Computed values

Compound & Case & Theory & Remark & Result \\
\hline
β-Si3N4(0001) (6.0 NH2/nm², 6.0 NH/nm²) & W atom (in Cl4W; bonded to 4 Cl, and to N of the surface) of the adsorbed product of the step N-H* + WCl5 → N-WCl4* + HCl, adsorbate coverage of 0.67 per nm² & HSE06 ΔSCF on r²SCAN+rVV10 geometries & not checked against measurements; the product may have lower forms; about the mean of a spin-split line; less sure for a transition metal in a compound & W 4f7/2 binding energy shift relative to W bonded to 6 F in gas-phase WF6 -8.90 eV \\
clean (101) surface of anatase TiO2 with 3.4 O nm⁻² exchanged for F at a ratio of 2 F per O & 1.16 nm² supercell & r²SCAN+rVV10 & - & mean QTAIM (Bader) atomic charge in the starting surface, surface Ti subsequently bonded to 1 added F 2.33 e; Q_Bader (mean, after modification) of surface Ti bonded to 1 added F 2.38 e; mean interatomic distance, prior to modification, along the Ti–O back bonds that stay intact, for surface Ti binding 1 added F 1.999 Å; post-modification average Ti–O back-bond distance (unbroken bonds) at surface Ti sites with 1 added F 1.936 Å \\
bare Ru(0001) & MoCl5 adsorbed on a full inhibitor layer of 3-hexyne (bound by hexyne → C6H9* + ½ H2; 3.2 per nm²), less one molecule per cell,, 1.57 nm² cell & transition-state theory on r²SCAN+rVV10 & not checked against measurements; with estimated vibrations & Arrhenius activation energy of molecular desorption at 400 °C 2.70 eV; base-10 logarithm of the Arrhenius A factor for non-dissociative desorption in s⁻¹ at 400 °C 18.6; lg(k_des/s⁻¹), molecular desorption, T = 250 °C -7.4; lg(k_des/s⁻¹), molecular desorption, T = 400 °C -1.6; lg(k_des/s⁻¹), molecular desorption, T = 550 °C 2.1 \\
amorphous InGaZnO4 of low density (5.24 g/cm³) & In atom (neighbours O at 2.07, 2.08, 2.16 and 2.18 Å; nearest metal In at 3.15 Å; 1.9 Å from the defect) at an O vacancy (charge +1; the missing O was bonded to 2 In and 1 Ga; nearest metals In at 1.9 Å, In at 2.0 Å, Ga at 2.1 Å, Ga at 2.9 Å and In at 3.5 Å) & LAK on r²SCAN geometries & not checked against measurements; a learned potential made the glass; the isotropic part lacks core polarization; this form is never the stable one in HSE06 & A_iso(¹¹⁵In) 998 MHz; ¹¹⁵In A-tensor principal value (smallest by absolute value) 935 MHz; intermediate-magnitude principal value of the ¹¹⁵In hyperfine tensor 942 MHz; ¹¹⁵In A-tensor principal value (largest by absolute value) 1118 MHz \\
P21/c ZrO2 co-doped with 3.12% La on the cation sublattice and 1.56% F on the anion sublattice & unstressed, disorder represented by a single Zr31LaO63F quasirandom cell & LDA & - & average clamped static dielectric constant 19.7; lowest principal low-frequency permittivity at constant strain, electronic plus ionic 16.3; intermediate principal static κ at fixed strain 20.3; highest principal component of the static clamped-strain permittivity 22.4 \\
the aqueous cleavage of the Ge-O bond of Ge(OH)3-OSiH3 (a cluster model of SiGe's oxide) by HO2⁻ (keeping its O-O bond) & 3 further explicit waters, etchant at 1 mol/L, associative path & ωB97M-V/C-PCM//B3LYP-D4 & this method missed its lab check & ΔG_RC relative to isolated reactants (T = 25 °C) -16.1 kJ/mol; ΔG of TS1 for Ge-O bond formation at 25 °C with respect to the separate reactants 0.2 kJ/mol; free energy ΔG of the reaction intermediate referenced to infinitely separated reactants (adduct, 25 °C) -37.0 kJ/mol; ΔG of TS2 vs. separated reactants (Ge–O cleavage, 25 °C) 12.4 kJ/mol; relative free energy of the product complex (PC) at 25 °C, with the sum of the isolated reactants set to zero -12.0 kJ/mol \\
hydroxylated wurtzite ZnO(0001) surface with 5.6 OH per nm² in bridge sites & surface O atom (bonded to Zn, and to Zr of the adsorbate; 0.5 Å above the adsorbate-free surface's top heavy atom) beside the adsorbed product of the step O-H* + ZrCl4 → O-ZrCl3* + HCl, adsorbate coverage of 0.92 per nm² & HSE06 ΔSCF on r²SCAN+rVV10 geometries & its lab check passed, but had no case like this; the slab has an unscreened polarization field; the slab's own field lowers the top's lines by roughly 0.2 eV against the substrate's; the product may have lower forms & O 1s core-level binding energy (CLBE, from the surface's pre-adsorption vacuum level, aligned to one measured peak) 532.77 eV; E_B(O 1s) − E_B(substrate O 1s) -0.34 eV \\
the gas-phase dissociation Ru(CO)2(PF3)⁺ → Ru(CO)(PF3) + CO⁺ & - & ωB97M-V//ωB97X-D3(BJ) & not checked against measurements; a ground state's spin is unsure & 0 K dissociation energy 8.66 eV \\